* O-deficient site (V_O) with 2 Cl added, close to the a-HfO₂/a-In₂O₃ interface, 0.6 Å into the amorphous In2O3 from interface 1: HSE06 (remark: one site in one model; the glass itself may hold the carrier; includes a wider rearrangement of the stack; this method missed its lab check) (+2/0) charge transition level above the VBM of amorphous In₂O₃ 1.20 eV